[r2SCAN] Bi2OSF2 (110) (Pmc21), film 6.9 angstroms in thickness: electron affinity = 3.61 eV
[HSE12s] Mo2S3Te (C2/m), 2D sheet, 3L (remark: doubtful): electron affinity = 3.66 eV
[PBEsol] gamma-CuI (110), film 12.6 angstroms in thickness: electron affinity = 3.07 eV [experiment: CuI (F-43m): electron affinity 3 eV]
[r2SCAN+D3(BJ)] At (Cmce), 2D sheet, 3L: electron affinity = 5.00 eV
[PBEsol] RbLiO (110) (Pnma), film 9.2 angstroms in thickness: electron affinity = 1.17 eV
[r2SCAN+D4] NaBi3O4Br2 (110) (Amm2), film 7.8 angstroms in thickness: electron affinity = 2.84 eV
[HSE06] Al5P3AsSb (11-20) (R3m), film 8.0 angstroms in thickness: electron affinity = 4.11 eV
[sX-LDA] TlAlPo2 (101) (I4/mcm), film 10.7 angstroms in thickness: electron affinity = 3.83 eV